First-principles data

DFT-LDA run on trigonal In₃GaSe₂S₂ [P3m1] finished: directional harmonic mean hole mass ⟨1/mh*⟩⁻¹ = 0.169 m_0
DFT-LDA run on orthorhombic SnSi₅Ge₆ [Pmm2], under uniaxial strain of +0.75% in the [010] direction finished: strain energy = 0.542 meV/atom, stress along the uniaxial loading direction (positive for tension) = 1.067 GPa
r²SCAN run on CsCl-type LiPd [Pm3̄m] (remark: doubtful) finished: average band velocity magnitude at EF = 8.547 10⁵ m/s
GGA-PBEsol run on hexagonal ordered CuS₀.₅Se₀.₅ [P6̄m2], at 12 gigapascals finished: calculated bandgap energy = 0.00 eV
r2SCAN+rVV10 run on monoclinic TiGeSi [P2] finished: electronic density of states near the Fermi level (within about 0.4 eV) = 0.340 states/eV per atom
GGA-PBE run on trigonal Na₂AuClBr₂ [P3m1] finished: formation energy per atom = -1.07 eV/atom
rSCAN run on cubic PdNi [Pm3̄m] finished: electronic density of states near the Fermi level (within about 0.2 eV) = 1.098 states/eV per atom, average band velocity magnitude at EF = 3.757 10⁵ m/s, DOS spin polarization near EF = -80.16 %, largest atomic spin magnetic moment = 0.923 μB
GGA-PBEsol run on Ba3In2O6 [I4/mmm], -2.4% biaxial strain in the (100) plane, other dimensions held (remark: doubtful) finished: directional harmonic mean hole mass ⟨1/mh*⟩⁻¹ = 0.904 m_0